| formula | case | theory | remark | Hf-177 isotropic HFCC [MHz] | ¹⁷⁷Hf anisotropic hyperfine parameter b (A∥ = a + 2b) [MHz] |
|---|---|---|---|---|---|
| m-HfO₂ | nearest-neighbor S_O–Ba_Hf pair, charge -1, spin 1/2, on the O site with 3 Hf at a mean 2.08 Å, about C1 symmetry, nucleus: Hf with 7 O at 2.05 to 2.24 Å and 1 S at 2.71 Å, 2.71 Å from the atom with the most spin | DD-PBE0 on HSE06 geometries | this charge is never the stable one; the isotropic part lacks core polarization | -11.2 | 0.31 |